Calculated properties

At the DFT (PBEsol) level, a Hf_Zr center in C15 V2Zr in Fd-3m (on 1 of 8 sublattice sites) shows an a of 7.253 angstrom, a ⟨dNN⟩ (dopant site, 16-fold coordination) of 3.024 angstrom and a ΔV/V (per-atom volumes) of -0.209 %.
According to MACE-MPA-0 (machine-learned potential), a Ga2In3P3As2(11-20) slab in R3m (thickness t = 6.1 Å) has a surface energy γ of 0.53 J m-2.
According to WC, an ultrathin sheet of chromium(III) chloride has a highest spin moment of any atom of 2.675 μ_B.
According to HSE06@PBE, an ultrathin sheet of BiSbSe2Te in R3m (2L) has a calculated bandgap energy of 0.94 eV. Experiment gives bulk BiSbSe2Te (phase not stated) a band gap of 0.3 eV (single crystal, approximate, bulk gap of topological insulator).